First-principles data

Q: What does r²SCAN+rVV10 give for B2 HoHg (110) on cubic CoSi (110)?
A: The work of separation is 2.73 J/m², the shortest distance across is 2.60 Å and the contact potential is -1.33 eV.

Task: estimate the r²SCAN+rVV10 result for cubic CdSe (110) on pyrochlore Lu2Sn2O7 (110).
Answer: work of separation 0.64 J/m², shortest distance across 2.25 Å and interface dipole 0.58 eV

Task: estimate the r²SCAN+rVV10 result for Fddd TiSi2(001) on Ibam SiS2(100) (remark: this method failed a lab check: work of separation).
Answer: work of separation 0.45 J/m²

Q: What does r²SCAN+rVV10 give for a Pt (111) coating on MoO3 (100) (remark: this method failed a lab check: a work of adhesion's change between two substrates)?
A: The work of separation is 0.54 J/m², the work of adhesion (at most twice the metal's surface energy) is 0.54 J/m² and the contact angle is 138 degrees.